DFT results

freestanding (001)-oriented monoclinic Hf0.5Zr0.5O2 (P21/c) thin film with a thickness of 6 cation layers, Hf and Zr in alternate planes, 2×1 cell, bare, doped with 2 La for Hf and 1 O vacancy per 53 Å² cell, dopants in the second cation layer at the face with the lower vacuum level before doping | one-shot HSE06 on r2SCAN+rVV10 orbitals and geometries (remark: the same calculation in r2SCAN+rVV10 missed its lab check; the doped film is only metastable) | segregation energy, E(La at site) − E(La at slab centre): 0.083 eV per La
freestanding HfO2 membrane with (001) faces and 6 cation layers, derived from the antipolar orthorhombic Pbca polymorph, indexed on a 10.0 × 5.2 × 5.0 Å cell, bare, doped with 2 La for Hf and 1 O vacancy per 52 Å² cell, dopants in the second cation layer | LDA on r2SCAN+rVV10 geometries (remark: the same calculation in r2SCAN+rVV10 missed its lab check; includes a lasting rearrangement of the host) | segregation energy, E(La at site) − E(La at slab centre): -0.239 eV per La